Simulation summary

CaAl₂O(BO₃)₂ in R-3c | r²SCAN | electron mass m* in the basal (ab) plane: 0.58 m₀ | c-axis electron effective mass: 0.51 m₀
RbGaH₃ in Imm2 | r²SCAN | electron effective mass along the b axis: 0.50 m₀ | electron effective mass along a: 0.77 m₀ | c-axis electron effective mass: 1.6 m₀
CmTeCl in P4/nmm | r²SCAN+rVV10 | electron mass m* in the basal (ab) plane: 0.27 m₀ | c-axis electron effective mass: 0.75 m₀
Li₂SnTeO₆ in Pnn2 | r²SCAN | c-axis electron effective mass: 0.40 m₀ | electron effective mass along the b axis: 0.43 m₀ | electron effective mass along a: 0.59 m₀
Cs₂GeP₂ in Ibam | r²SCAN+rVV10 | c-axis electron effective mass: 0.58 m₀ | electron effective mass along a: 1.5 m₀ | electron effective mass along the b axis: 1.5 m₀
TlCeSiS₄ in P-1 | r²SCAN+rVV10 | electron effective mass along [1−10]: 37 m₀
Cu8Fe2O5(PO4)4 in C2 | r²SCAN+U | electron effective mass along the b axis: 6.2 m₀ | c-axis electron effective mass: 9.9 m₀
CaSiO3 in Imma | r²SCAN | electron effective mass along a: 0.41 m₀ | electron effective mass along the b axis: 0.44 m₀ | c-axis electron effective mass: 0.45 m₀
AgHgPO₄ in Fdd2 | r²SCAN | electron effective mass along the b axis: 0.31 m₀ | c-axis electron effective mass: 0.63 m₀ | electron effective mass along a: 0.76 m₀
C13H16N2O3 in P-1 | r²SCAN+rVV10 | electron effective mass m_e* at 5° from c: 7.7 m₀ | effective mass m_n* for electrons 18° away from [110]: 17 m₀
C₁₂H₆Cl₂N₄O₅ in P-1 | r²SCAN+rVV10 | electron effective mass along [110]: 4.0 m₀ | effective mass m_n* for electrons 17° away from [1−11]: 5.7 m₀
V5S8 in C2/m | r²SCAN | effective electron mass at 10° to the ab-plane normal: 5.5 m₀ | electron effective mass along the b axis: 7.0 m₀ | electron m* at 10° relative to the a axis: 11 m₀
C₅H₁₆Cl₂O₉P₂Zn in P-1 | r²SCAN+rVV10 | effective mass m_n* for electrons 9° away from [111]: 15 m₀ | effective mass m_n* for electrons 12° away from [10−1]: 22 m₀ | effective mass m_n* for electrons 19° away from [1−10]: 28 m₀
K3Al2(AsO4)3 in Pna21 | r²SCAN | electron effective mass along a: 0.54 m₀ | c-axis electron effective mass: 0.55 m₀ | electron effective mass along the b axis: 0.55 m₀
ZnPtF₆ in P-31c | r²SCAN | electron mass m* in the basal (ab) plane: 2.3 m₀ | c-axis electron effective mass: 1.3 m₀
Li₂TlAlO₄ in I-42m | r²SCAN | electron mass m* in the basal (ab) plane: 0.34 m₀ | c-axis electron effective mass: 0.41 m₀
Cs₂MnW₃O₁₂ in R-3m | r²SCAN+U | electron mass m* in the basal (ab) plane: 0.94 m₀ | c-axis electron effective mass: 0.33 m₀
Li₃VO₄·8H₂O in Pc | r²SCAN+rVV10 | electron effective mass m_e* at 17° from c: 11 m₀ | electron effective mass along the b axis: 29 m₀ | effective mass of conduction electrons along a direction inclined 17° to the reciprocal lattice vector a*: 35 m₀
LaAgTa₂O₇ in I-4m2 | r²SCAN | electron mass m* in the basal (ab) plane: 0.38 m₀
PdCr₂O₆ in Pnnm | r²SCAN+U | electron effective mass along a: 7.1 m₀ | electron effective mass along the b axis: 16 m₀ | c-axis electron effective mass: 18 m₀
Cs₄PtTe in P4/mmm | r²SCAN | electron mass m* in the basal (ab) plane: 0.42 m₀ | c-axis electron effective mass: 0.56 m₀
CuZn2GaTe4 in I-42m | r²SCAN+rVV10 | electron mass m* in the basal (ab) plane: 0.22 m₀ | c-axis electron effective mass: 0.26 m₀
RbEr(SeO₃)Cl₂ in P2₁/c | r²SCAN | electron effective mass along the b axis: 3.3 m₀ | electron effective mass along a: 4.4 m₀
Ba4Sb2SiS11 in Cmc21 | r²SCAN+rVV10 | electron effective mass along a: 0.94 m₀ | c-axis electron effective mass: 1.3 m₀ | electron effective mass along the b axis: 1.9 m₀
SrFe(TeO₃)₂ in C2/c | r²SCAN+U | effective mass m_n* for electrons 10° away from [10−1]: 2.7 m₀ | effective mass m_n* for electrons 3° away from [101]: 5.8 m₀ | electron effective mass along the b axis: 7.9 m₀
RbMn₃O₆ in C2/m | r²SCAN+U | electron effective mass along the b axis: 1.8 m₀ | electron effective mass along a: 2.0 m₀
C₁₆H₆F₄N₄ in P2₁/c | r²SCAN+rVV10 | c-axis electron effective mass: 3.9 m₀ | electron effective mass along the b axis: 7.5 m₀
Ag₃(AsO₄)₂ in P2₁/c | r²SCAN | electron effective mass along the b axis: 2.3 m₀ | electron m* at 15° relative to the a axis: 2.5 m₀ | effective electron mass at 15° to the ab-plane normal: 11 m₀
BiAlCl₆ in P2₁/c | r²SCAN+rVV10 | effective mass of conduction electrons along a direction inclined 5° to the reciprocal lattice vector a*: 1.9 m₀ | electron effective mass m_e* at 5° from c: 9.5 m₀ | electron effective mass along the b axis: 14 m₀
Rb₃Sr₂USe₆ in C2/m | r²SCAN+rVV10 | electron m* at 8° relative to the a axis: 2.8 m₀ | effective electron mass at 8° to the ab-plane normal: 8.2 m₀ | electron effective mass along the b axis: 23 m₀
MgZn2S3 in Cmc21 | r²SCAN | c-axis electron effective mass: 0.22 m₀ | electron effective mass along the b axis: 0.25 m₀ | electron effective mass along a: 0.25 m₀
Gd₂UN₄ in Pbam | r²SCAN | electron effective mass along a: 2.3 m₀ | c-axis electron effective mass: 2.4 m₀ | electron effective mass along the b axis: 24 m₀